r²SCAN run on NaLaSb2O7 (Imma, #74) finished: crystallographic density D_x = 5.98 g/cm^3, formation energy with respect to competing phases = 36 meV per atom, cohesive energy per atom = 4.91 eV per atom